DFT results

Q: What does BLYP+D3 give for cesium trichlorocuprate(II) in C222_1, No. 20 ((001) biaxial strain, ε = +1%)?
A: The energy relative to the unstrained structure is 0.856 meV/atom and the direction-averaged in-plane stress σip (positive for tension) is 0.465 GPa.

Task: estimate the PBE+D3(BJ) result for SnPtS3Se in P3m1, No. 156 ((0001) biaxial strain, ε = -0.8%).
Answer: energy relative to the unstrained structure 1.527 meV/atom and direction-averaged in-plane stress σip (positive for tension) -1.453 GPa

Task: estimate the GFN1-xTB (tight binding) result for Ga5P2As3 in I-4m2, No. 119 (+1% [100] uniaxial strain, lateral dimensions fixed).
Answer: energy relative to the unstrained structure 0.765 meV/atom and uniaxial normal stress (compression negative) 1.060 GPa

Task: estimate the PBE result for Ge5SiN8 in I-4, No. 82 (sheared by +6.75% between the [100] and [001] axes).
Answer: energy relative to the unstrained structure 24.42 meV/atom and stress in shear 10.23 GPa

Task: estimate the PET-OMat-S+D3(BJ) (machine-learned potential) result for Sc2BiAlO6 in R3 (+6.75% shear strain between [11-20] and [0001]).
Answer: energy relative to the unstrained structure 12.16 meV/atom and stress in shear 4.678 GPa

Task: estimate the PBE result for rock-salt hafnium mononitride in Fm-3m, No. 225 ((111) biaxial strain, ε = +2.4%) (remark: doubtful).
Answer: energy relative to the unstrained structure 17.19 meV/atom

Task: estimate the SevenNet-0 (machine-learned potential) result for tetragonal germanium oxide ((001) biaxial strain, ε = -3%).
Answer: energy relative to the unstrained structure 17.26 meV/atom and direction-averaged in-plane stress σip (positive for tension) -9.914 GPa

Task: estimate the PET-OMAD-S+D3(BJ) (machine-learned potential) result for Mo2Se3Te in P3m1, No. 156 ((0001) biaxial strain, ε = -3%).
Answer: energy relative to the unstrained structure 24.18 meV/atom and direction-averaged in-plane stress σip (positive for tension) -6.970 GPa